DFT results

We ran LDA on rock-salt MgO with 2 Be for Mg in 16 formula units (one quasi-random cell, (111) film clamped to the lattice of TiN, space group P1, pseudocubic axes a ≤ b ≤ c) (remark: the same calculation in r2SCAN+rVV10 missed its lab check; r2SCAN+rVV10 missed a lab check of how strain shifts anatase's soft mode) and found that its frequency of the a-polarised soft phonon is 449 cm^-1, its soft-mode frequency (E ∥ b) is 449 cm^-1, its frequency of the c-polarised soft phonon is 397 cm^-1, its soft-mode dielectric strength normalised to the sum over all polar phonons (E ∥ a) is 0.13, its relative weight of the soft mode in the phonon part of the permittivity (E ∥ b) is 0.14 and its relative contribution of the soft mode to the lattice dielectric constant along c is 0.26.

We ran PBEsol on Ca-doped rock-salt MgO (1 Ca replacing Mg in 16 formula units) (stress-free, space group Im-3m, pseudocubic axes a ≤ b ≤ c) (remark: the same calculation in r2SCAN+rVV10 missed its lab check) and found that its frequency of the a-polarised soft phonon is 327 cm^-1, its soft-mode frequency (E ∥ b) is 327 cm^-1, its frequency of the c-polarised soft phonon is 327 cm^-1, its soft-mode dielectric strength normalised to the sum over all polar phonons (E ∥ a) is 0.32, its relative weight of the soft mode in the phonon part of the permittivity (E ∥ b) is 0.32 and its relative contribution of the soft mode to the lattice dielectric constant along c is 0.32.

We ran LDA on perovskite SrTiO3 with 3 Ba for Sr in 4 formula units (lowest arrangement found, (001) film at -1% biaxial strain, space group P4mm, pseudocubic axes a ≤ b) (remark: the same calculation in r2SCAN+rVV10 missed its lab check; functionals give different space groups; for one orientation of the dopants; the cell is polar, so this may be a frozen ferroelectric's response; r2SCAN+rVV10 missed a lab check of how strain shifts anatase's soft mode; omits the quantum motion that keeps real SrTiO3 non-polar) and found that its frequency of the a-polarised soft phonon is 87 cm^-1, its soft-mode frequency (E ∥ b) is 87 cm^-1, its frequency of the c-polarised soft phonon is 172 cm^-1, its soft-mode dielectric strength normalised to the sum over all polar phonons (E ∥ a) is 0.81, its relative weight of the soft mode in the phonon part of the permittivity (E ∥ b) is 0.81 and its relative contribution of the soft mode to the lattice dielectric constant along c is 0.26.

When rutile-structured TiO$_2$ ((100) film clamped to the lattice of RuO2, space group Pnn2, the ideal rutile cell's axes) is calculated with r²SCAN+rVV10 (remark: this method missed its lab check; the cell is polar, so this may be a frozen ferroelectric's response; r2SCAN+rVV10 missed a lab check of how strain shifts anatase's soft mode; undoped rutile TiO2 comes out much too soft), the frequency of the a-polarised soft phonon is 158 cm^-1, the soft-mode frequency (E ∥ b) is 166 cm^-1, the frequency of the c-polarised soft phonon is 212 cm^-1, the soft-mode dielectric strength normalised to the sum over all polar phonons (E ∥ a) is 0.94, the relative weight of the soft mode in the phonon part of the permittivity (E ∥ b) is 0.93 and the relative contribution of the soft mode to the lattice dielectric constant along c is 0.98.

When perovskite SrTiO3 with 1 La for Sr and 1 Al for Ti in 4 formula units (lowest arrangement found, (111) film at 0% biaxial strain, space group P1, pseudocubic axes a ≤ b ≤ c) is calculated with LDA (remark: the same calculation in r2SCAN+rVV10 missed its lab check; functionals disagree on how polar it is; for one orientation of the dopants; the cell is polar, so this may be a frozen ferroelectric's response; r2SCAN+rVV10 missed a lab check of how strain shifts anatase's soft mode; omits the quantum motion that keeps real SrTiO3 non-polar), the frequency of the a-polarised soft phonon is 94 cm^-1, the soft-mode frequency (E ∥ b) is 40 cm^-1, the frequency of the c-polarised soft phonon is 175 cm^-1, the soft-mode dielectric strength normalised to the sum over all polar phonons (E ∥ a) is 0.18, the relative weight of the soft mode in the phonon part of the permittivity (E ∥ b) is 0.16 and the relative contribution of the soft mode to the lattice dielectric constant along c is 0.43.

When Ruddlesden-Popper Ba2HfO4 ((001) film at -2% biaxial strain, space group I4/mmm, the ideal Ruddlesden-Popper cell's axes a ≤ b) is calculated with LDA (remark: the same calculation in r2SCAN+rVV10 missed its lab check; r2SCAN+rVV10 missed a lab check of how strain shifts anatase's soft mode), the frequency of the a-polarised soft phonon is 115 cm^-1, the soft-mode frequency (E ∥ b) is 115 cm^-1, the frequency of the c-polarised soft phonon is 144 cm^-1, the soft-mode dielectric strength normalised to the sum over all polar phonons (E ∥ a) is 0.37, the relative weight of the soft mode in the phonon part of the permittivity (E ∥ b) is 0.37 and the relative contribution of the soft mode to the lattice dielectric constant along c is 0.34.

We ran PBEsol on anatase-type TiO$_2$ containing 1 oxygen vacancy and 2 Ti-site Er for every 8 formula units (relaxed to zero stress, lowest-energy configuration sampled, SG P1, axes as in ideal anatase, a ≤ b) (remark: the same calculation in r2SCAN+rVV10 missed its lab check; the anatase cell is probably only metastable; the anatase cell is partly reconstructed) and found that its frequency of the a-polarised soft phonon is 499 cm^-1, its soft-mode frequency (E ∥ b) is 119 cm^-1, its frequency of the c-polarised soft phonon is 236 cm^-1, its soft-mode dielectric strength normalised to the sum over all polar phonons (E ∥ a) is 0.16, its relative weight of the soft mode in the phonon part of the permittivity (E ∥ b) is 0.15 and its relative contribution of the soft mode to the lattice dielectric constant along c is 0.15.

We ran LDA on Sr$_3$Ti$_2$O$_7$ in the Ruddlesden-Popper structure with lanthanum and sodium dopants on strontium sites (1 La and 1 Na in 2 formula units) (lowest arrangement found, stress-free, space group P1, the ideal Ruddlesden-Popper cell's axes a ≤ b) (remark: the same calculation in r2SCAN+rVV10 missed its lab check; the cell is polar, so this may be a frozen ferroelectric's response) and found that its frequency of the a-polarised soft phonon is 62 cm^-1, its soft-mode frequency (E ∥ b) is 113 cm^-1, its frequency of the c-polarised soft phonon is 184 cm^-1, its soft-mode dielectric strength normalised to the sum over all polar phonons (E ∥ a) is 0.13, its relative weight of the soft mode in the phonon part of the permittivity (E ∥ b) is 0.14 and its relative contribution of the soft mode to the lattice dielectric constant along c is 0.12.

We ran PBEsol on anatase-type TiO$_2$ containing 1 oxygen vacancy and 1 Ti-site Ca for every 12 formula units (energetically most favorable arrangement found, no external stress, Cm space group, axes of the anatase parent cell with a ≤ b) (remark: the same calculation in r2SCAN+rVV10 missed its lab check) and found that its frequency of the a-polarised soft phonon is 257 cm^-1, its soft-mode frequency (E ∥ b) is 85 cm^-1, its frequency of the c-polarised soft phonon is 305 cm^-1, its soft-mode dielectric strength normalised to the sum over all polar phonons (E ∥ a) is 0.19, its relative weight of the soft mode in the phonon part of the permittivity (E ∥ b) is 0.19 and its relative contribution of the soft mode to the lattice dielectric constant along c is 0.16.

We ran LDA on a rutile cell of 8 TiO$_2$ formula units with 2 Ti replaced with Ga and 1 O atom removed (most stable configuration found, (110)-oriented film, -2% in-plane biaxial strain, Cm symmetry, axes of the ideal rutile cell, a ≤ b) (remark: the same calculation in r2SCAN+rVV10 missed its lab check; for one orientation of the dopants; the cell is polar, so this may be a frozen ferroelectric's response; r2SCAN+rVV10 missed a lab check of how strain shifts anatase's soft mode; undoped rutile TiO2 comes out much too soft) and found that its frequency of the a-polarised soft phonon is 61 cm^-1, its soft-mode frequency (E ∥ b) is 61 cm^-1, its frequency of the c-polarised soft phonon is 314 cm^-1, its soft-mode dielectric strength normalised to the sum over all polar phonons (E ∥ a) is 0.62, its relative weight of the soft mode in the phonon part of the permittivity (E ∥ b) is 0.62 and its relative contribution of the soft mode to the lattice dielectric constant along c is 0.14.

When RP-phase Sr$_3$Ti$_2$O$_7$ with 1 Ca_Sr per 2 f.u. (stress-free, space group P1, the ideal Ruddlesden-Popper cell's axes a ≤ b) is calculated with LDA (remark: the same calculation in r2SCAN+rVV10 missed its lab check; the cell is polar, so this may be a frozen ferroelectric's response), the frequency of the a-polarised soft phonon is 108 cm^-1, the soft-mode frequency (E ∥ b) is 157 cm^-1, the frequency of the c-polarised soft phonon is 210 cm^-1, the soft-mode dielectric strength normalised to the sum over all polar phonons (E ∥ a) is 0.27, the relative weight of the soft mode in the phonon part of the permittivity (E ∥ b) is 0.14 and the relative contribution of the soft mode to the lattice dielectric constant along c is 0.30.

When (Be, Sb) co-doped rutile TiO$_2$ with 1 Be and 2 Sb on Ti sites in 8 formula units (most stable ordering identified (P1), optimized at zero stress, undistorted rutile axes labeled so that a ≤ b) is calculated with LDA (remark: the same calculation in r2SCAN+rVV10 missed its lab check; the rutile cell is partly reconstructed; the cell is polar, so this may be a frozen ferroelectric's response; undoped rutile TiO2 comes out much too soft), the frequency of the a-polarised soft phonon is 99 cm^-1, the soft-mode frequency (E ∥ b) is 116 cm^-1, the frequency of the c-polarised soft phonon is 158 cm^-1, the soft-mode dielectric strength normalised to the sum over all polar phonons (E ∥ a) is 0.18, the relative weight of the soft mode in the phonon part of the permittivity (E ∥ b) is 0.11 and the relative contribution of the soft mode to the lattice dielectric constant along c is 0.17.

When TiO$_2$ (anatase, 8 f.u. cell, 4 Si in place of Ti) (one special quasirandom structure, stress-free, space group P2221, axes of the ideal anatase cell ordered a ≤ b) is calculated with LDA (remark: the same calculation in r2SCAN+rVV10 missed its lab check), the frequency of the a-polarised soft phonon is 385 cm^-1, the soft-mode frequency (E ∥ b) is 385 cm^-1, the frequency of the c-polarised soft phonon is 269 cm^-1, the soft-mode dielectric strength normalised to the sum over all polar phonons (E ∥ a) is 0.13, the relative weight of the soft mode in the phonon part of the permittivity (E ∥ b) is 0.13 and the relative contribution of the soft mode to the lattice dielectric constant along c is 0.12.

We ran LDA on rutile TiO$_2$ with 1 Ti replaced by Te in a supercell of 16 formula units (stress-free, space group Fmm2, the ideal rutile cell's axes a ≤ b) (remark: the same calculation in r2SCAN+rVV10 missed its lab check; functionals disagree on how polar it is; undoped rutile TiO2 comes out much too soft) and found that its frequency of the a-polarised soft phonon is 45 cm^-1, its soft-mode frequency (E ∥ b) is 45 cm^-1, its frequency of the c-polarised soft phonon is 47 cm^-1, its soft-mode dielectric strength normalised to the sum over all polar phonons (E ∥ a) is 0.17, its relative weight of the soft mode in the phonon part of the permittivity (E ∥ b) is 0.17 and its relative contribution of the soft mode to the lattice dielectric constant along c is 0.65.

When anatase-type TiO$_2$ containing 1 oxygen vacancy and 2 Ti-site Lu for every 8 formula units (relaxed to zero stress, lowest-energy configuration sampled, SG P1, axes as in ideal anatase, a ≤ b) is calculated with LDA (remark: the same calculation in r2SCAN+rVV10 missed its lab check; the anatase cell is probably only metastable; the anatase cell is partly reconstructed), the frequency of the a-polarised soft phonon is 532 cm^-1, the soft-mode frequency (E ∥ b) is 125 cm^-1, the frequency of the c-polarised soft phonon is 275 cm^-1, the soft-mode dielectric strength normalised to the sum over all polar phonons (E ∥ a) is 0.15, the relative weight of the soft mode in the phonon part of the permittivity (E ∥ b) is 0.15 and the relative contribution of the soft mode to the lattice dielectric constant along c is 0.07.

When perovskite SrTiO3 with 1 La for Sr and 1 Al for Ti in 4 formula units (lowest arrangement found, (001) film clamped to the lattice of SrVO3, space group P2, pseudocubic axes a ≤ b) is calculated with PBEsol (remark: the same calculation in r2SCAN+rVV10 missed its lab check; for one orientation of the dopants; r2SCAN+rVV10 missed a lab check of how strain shifts anatase's soft mode; omits the quantum motion that keeps real SrTiO3 non-polar), the frequency of the a-polarised soft phonon is 95 cm^-1, the soft-mode frequency (E ∥ b) is 51 cm^-1, the frequency of the c-polarised soft phonon is 142 cm^-1, the soft-mode dielectric strength normalised to the sum over all polar phonons (E ∥ a) is 0.13, the relative weight of the soft mode in the phonon part of the permittivity (E ∥ b) is 0.22 and the relative contribution of the soft mode to the lattice dielectric constant along c is 0.58.

We ran PBEsol on rutile TiO$_2$ with 1 Ti replaced by Zr in a supercell of 8 formula units ((110) film with in-plane lattice parameters fixed to those of SnO$_2$, P1 symmetry, ideal rutile axes ordered a ≤ b) (remark: the same calculation in r2SCAN+rVV10 missed its lab check; functionals give different space groups; for one orientation of the dopants; the cell is polar, so this may be a frozen ferroelectric's response; r2SCAN+rVV10 missed a lab check of how strain shifts anatase's soft mode; undoped rutile TiO2 comes out much too soft) and found that its frequency of the a-polarised soft phonon is 56 cm^-1, its soft-mode frequency (E ∥ b) is 158 cm^-1, its frequency of the c-polarised soft phonon is 56 cm^-1, its soft-mode dielectric strength normalised to the sum over all polar phonons (E ∥ a) is 0.20, its relative weight of the soft mode in the phonon part of the permittivity (E ∥ b) is 0.12 and its relative contribution of the soft mode to the lattice dielectric constant along c is 0.12.

When a rutile cell of 12 TiO$_2$ formula units with 2 Ti replaced with Gd and 1 O atom removed (most stable ordering identified (P1), optimized at zero stress, undistorted rutile axes labeled so that a ≤ b) is calculated with LDA (remark: the same calculation in r2SCAN+rVV10 missed its lab check; the rutile cell is partly reconstructed; the rutile cell can't hold a distortion that may lower it; the cell is polar, so this may be a frozen ferroelectric's response; undoped rutile TiO2 comes out much too soft), the frequency of the a-polarised soft phonon is 266 cm^-1, the soft-mode frequency (E ∥ b) is 262 cm^-1, the frequency of the c-polarised soft phonon is 57 cm^-1, the soft-mode dielectric strength normalised to the sum over all polar phonons (E ∥ a) is 0.13, the relative weight of the soft mode in the phonon part of the permittivity (E ∥ b) is 0.11 and the relative contribution of the soft mode to the lattice dielectric constant along c is 0.57.

When rutile TiO2 with 2 Sc for Ti and 1 O vacancy in 8 formula units (lowest arrangement found, (001) film at -2% biaxial strain, space group Imm2, the ideal rutile cell's axes a ≤ b) is calculated with r²SCAN+rVV10 (remark: this method missed its lab check; r2SCAN+rVV10 missed a lab check of how strain shifts anatase's soft mode; undoped rutile TiO2 comes out much too soft), the frequency of the a-polarised soft phonon is 225 cm^-1, the soft-mode frequency (E ∥ b) is 225 cm^-1, the frequency of the c-polarised soft phonon is 266 cm^-1, the soft-mode dielectric strength normalised to the sum over all polar phonons (E ∥ a) is 0.27, the relative weight of the soft mode in the phonon part of the permittivity (E ∥ b) is 0.27 and the relative contribution of the soft mode to the lattice dielectric constant along c is 0.44.

We ran r²SCAN+rVV10 on a rutile cell of 8 TiO$_2$ formula units with 2 Ti replaced with Al and 1 O atom removed (lowest-energy configuration found, (110) film strained 50% of the way to the IrO$_2$ lattice, space group Cm, ideal rutile axes with a ≤ b) (remark: this method missed its lab check; r2SCAN+rVV10 missed a lab check of how strain shifts anatase's soft mode; undoped rutile TiO2 comes out much too soft) and found that its frequency of the a-polarised soft phonon is 264 cm^-1, its soft-mode frequency (E ∥ b) is 264 cm^-1, its frequency of the c-polarised soft phonon is 123 cm^-1, its soft-mode dielectric strength normalised to the sum over all polar phonons (E ∥ a) is 0.26, its relative weight of the soft mode in the phonon part of the permittivity (E ∥ b) is 0.26 and its relative contribution of the soft mode to the lattice dielectric constant along c is 0.70.

When anatase TiO2 with 1 Ca for Ti and 2 Ta for Ti in 16 formula units (lowest arrangement found, stress-free, space group P1, the ideal anatase cell's axes a ≤ b) is calculated with LDA (remark: the same calculation in r2SCAN+rVV10 missed its lab check; the cell is polar, so this may be a frozen ferroelectric's response), the frequency of the a-polarised soft phonon is 39 cm^-1, the soft-mode frequency (E ∥ b) is 151 cm^-1, the frequency of the c-polarised soft phonon is 306 cm^-1, the soft-mode dielectric strength normalised to the sum over all polar phonons (E ∥ a) is 0.25, the relative weight of the soft mode in the phonon part of the permittivity (E ∥ b) is 0.12 and the relative contribution of the soft mode to the lattice dielectric constant along c is 0.10.

We ran PBEsol on anatase-type TiO$_2$ with Ti-site co-doping by 1 Ga and 1 Ta per 8 formula units (most stable of the configurations tested, unstressed P$\bar{4}$2m structure, axes as in ideal anatase with a ≤ b) (remark: the same calculation in r2SCAN+rVV10 missed its lab check) and found that its frequency of the a-polarised soft phonon is 242 cm^-1, its soft-mode frequency (E ∥ b) is 242 cm^-1, its frequency of the c-polarised soft phonon is 313 cm^-1, its soft-mode dielectric strength normalised to the sum over all polar phonons (E ∥ a) is 0.56, its relative weight of the soft mode in the phonon part of the permittivity (E ∥ b) is 0.56 and its relative contribution of the soft mode to the lattice dielectric constant along c is 0.46.

We ran LDA on KNbO$_3$ perovskite (biaxially strained (001) film, ε = -2%, space group P4mm, pseudo-cubic frame with a ≤ b) (remark: the same calculation in r2SCAN+rVV10 missed its lab check; the cell is polar, so this may be a frozen ferroelectric's response; r2SCAN+rVV10 missed a lab check of how strain shifts anatase's soft mode) and found that its frequency of the a-polarised soft phonon is 117 cm^-1, its soft-mode frequency (E ∥ b) is 117 cm^-1, its frequency of the c-polarised soft phonon is 187 cm^-1, its soft-mode dielectric strength normalised to the sum over all polar phonons (E ∥ a) is 0.93, its relative weight of the soft mode in the phonon part of the permittivity (E ∥ b) is 0.93 and its relative contribution of the soft mode to the lattice dielectric constant along c is 0.11.

We ran LDA on a rutile cell of 8 TiO$_2$ formula units with substitution of 2 Y for Ti and 2 F for O (most stable ordering identified (P1), optimized at zero stress, undistorted rutile axes labeled so that a ≤ b) (remark: the same calculation in r2SCAN+rVV10 missed its lab check; the rutile cell is partly reconstructed; undoped rutile TiO2 comes out much too soft) and found that its frequency of the a-polarised soft phonon is 210 cm^-1, its soft-mode frequency (E ∥ b) is 243 cm^-1, its frequency of the c-polarised soft phonon is 100 cm^-1, its soft-mode dielectric strength normalised to the sum over all polar phonons (E ∥ a) is 0.09, its relative weight of the soft mode in the phonon part of the permittivity (E ∥ b) is 0.11 and its relative contribution of the soft mode to the lattice dielectric constant along c is 0.20.